First-principles data

r2SCAN gives Sr2PdCu4Sb3 (P-4m2) a mass per unit volume of 7.12 g/cm³ and a bulk modulus of 74.6 GPa.
r2SCAN predicts that CeCdAsO (No. 129) has an average volume of cerium atoms by Bader partitioning of 19.6 Å^3, an average volume of cadmium atoms by Bader partitioning of 19.3 Å^3, an average volume of arsenic atoms by Bader partitioning of 29.0 Å^3 and an average volume of oxygen atoms by Bader partitioning of 13.4 Å^3.
r2SCAN+U predicts that Co₃OF₅ (No. 8) has a magnetic Curie temperature of 146 K, a T_MF of 349 K, an asymptotic Curie temperature of -298 K and a bandwidth of the spin-wave dispersion of 73 meV.
r2SCAN+rVV10 shifted to the HSE06 gap gives BaSnOTe (No. 62) a RI at 589 nm (along a) of 3.99, a refractive index along the b axis at 589 nm of 5.15 and a n (E ∥ c, λ = 589 nm) of 2.79.
r2SCAN gives MgZrPt₂Bi₂ (No. 122) a bulk modulus B_0 of 107 GPa.
r2SCAN gives Ni₂MnS₄ (No. 74) (remark: metallic, and in good metals electrons carry most of the heat) a bulk modulus divided by modulus of rigidity of 1.90, a longitudinal wave velocity of 5.61 km s⁻¹, a transverse elastic wave velocity v_t of 3.12 km s⁻¹, a mean sound speed of 3.47 km s⁻¹, a Debye temperature θ_D of 411 K and a minimum lattice contribution to the thermal conductivity of 1.0 W/m-K.
r2SCAN+rVV10 predicts that Y₆IrI₁₀ (No. 2) has a total spin magnetic moment with spin-orbit coupling of 0.95 μB per formula unit.
r2SCAN predicts that C14 FeBe₂ has a worst-axis ρ_0λ of 14.1 ×10⁻¹⁶ Ω m² and a current spin polarization of 47 %.